the reaction HF* → F* + H* on Ir(100) was studied in harmonic transition-state theory on optB88-vdW//rev-vdW-DF2 (remark: the same calculation in rev-vdW-DF2 missed its lab check on barriers), where its log10 of the forward rate constant in s⁻¹ (200 °C) equals 7.0, its log10 of the forward rate constant in s⁻¹ (300 °C) equals 7.6, its log10 of the forward rate constant in s⁻¹ (400 °C) equals 8.0, its log10 of the backward rate constant in s⁻¹ (300 °C, per site at unit coverages) equals 5.6 and its log10 of the reaction probability per collision from the gas (300 °C) equals -3.5.

the reaction MoF5* → MoF4* + F* on Mo(110) precovered with 10.7 F per nm² (1.12 nm² cell) was studied in harmonic transition-state theory on optB88-vdW//rev-vdW-DF2 (remark: the same calculation in rev-vdW-DF2 missed its lab check on clean surfaces' barriers; the layer rearranges into a higher form than its reference, and a lower one may exist; an adsorbed state may be short-lived; it may split as it lands; the layer has a lower arrangement that the search missed; may be too fast, as any rise to the separated fragments isn't counted), where its log10 of the forward rate constant in s⁻¹ (200 °C) equals 10.7, its log10 of the forward rate constant in s⁻¹ (300 °C) equals 11.0 and its log10 of the forward rate constant in s⁻¹ (400 °C) equals 11.2.

the reaction Rh(acac)(cod)* → Rh(cod)* + acac* on Rh(111) precovered with 2.5 CH3 per nm² (1.57 nm² cell, acac: acetylacetonate, cod: 1,5-cyclooctadiene) was studied in harmonic transition-state theory on optB88-vdW//rev-vdW-DF2 (remark: the same calculation in rev-vdW-DF2 missed its lab check on clean surfaces' barriers; the layer rearranges into a higher form than its reference, and a lower one may exist; the search may have missed a lower arrangement of the layer; DFT didn't follow the whole path; may be too fast, as any rise to the separated fragments isn't counted), where its log10 of the forward rate constant in s⁻¹ (200 °C) equals 7.9, its log10 of the forward rate constant in s⁻¹ (300 °C) equals 8.9 and its log10 of the forward rate constant in s⁻¹ (400 °C) equals 9.6.

Within harmonic transition-state theory on rev-vdW-DF2, the reaction chd* → cyclo[CH2CHCHCHCHCH]* + H* on Ru(0001) precovered with 3.1 Me-amd per nm² (1.59 nm² cell, Me-amd: N,N'-dimethylacetamidinate, chd: 1,3-cyclohexadiene) (remark: this method missed its lab check on clean surfaces' barriers; may be too fast, as any rise to the separated fragments isn't counted) is found to have a log10 of the forward rate constant in s⁻¹ (200 °C) of 4.8, a log10 of the forward rate constant in s⁻¹ (300 °C) of 5.7 and a log10 of the forward rate constant in s⁻¹ (400 °C) of 6.3.